Simulation summary

[rMS-RPBEl] Ti4WZn3 (P4/mmm) (remark: doubtful: it includes the strain energy of another functional's geometry): ΔE_f = -0.18 eV/atom